B2TaNbO8 (space group I-4m2), +2% [110] uniaxial strain / PBEsol (remark: doubtful: the result may have an error that comes from the set-up or the analysis) / mean electron mass 3.32 electron masses
ditantalum pentoxide (space group Pmm2) / PBEsol / mean electron mass 0.55 electron masses
CdZnSSe (space group P3m1) / PBE / mean electron mass 0.10 electron masses
Ga3Sc2AlN6 (space group P3m1), -1% [0001] uniaxial strain / PBEsol / mean electron mass 0.42 electron masses
LaYAl2O6 (space group I-42m), -1.5% biaxial strain in the (001) plane / r2SCAN / mean electron mass 0.61 electron masses
NaNbSe2 (space group P63/mmc), +2.4% biaxial strain in the (0001) plane / r2SCAN / mean electron mass 0.63 electron masses
zinc metasilicate (space group R32), +1.5% [11-20] uniaxial strain / PBE / mean electron mass 0.32 electron masses
Sn3GeS8, sheet, +2% uniaxial strain along the shortest lattice vector / PBEsol / mean electron mass 0.40 electron masses